Computed values

[TASK] C10H34N4Li2O22P4 [P-1] (remark: doubtful): m_h* (harmonic average over directions) = 6.076 m0
[GLLB-SC] Pb2CaB2Se6 [C2/m]: m_h* (harmonic average over directions) = 0.845 m0
[rev-vdW-DF2] C7H8N4Se [P21] (remark: doubtful): m_h* (harmonic average over directions) = 3.416 m0
[LDA] MgCdZn2S4 [R3m], (0001) biaxial strain, ε = +1.5%: m_h* (harmonic average over directions) = 0.486 m0
[LAK] NaIn4I5 [R-3m]: m_h* (harmonic average over directions) = 0.370 m0
[r2SCAN] GaSiO3 [P-31m], +1.5% [1-100]/[0001] shear strain: m_h* (harmonic average over directions) = 0.604 m0, energy relative to the unstrained structure = 0.266 meV atom⁻¹, stress in shear = 0.571 GPa
[rMS-RPBEl] C22H12S2 [P21]: m_h* (harmonic average over directions) = 1.809 m0
[r2SCAN] Ca8Te3SeF8 [C2/m], on the lattice of Ca8Te3SeH8 (remark: doubtful): m_h* (harmonic average over directions) = 0.531 m0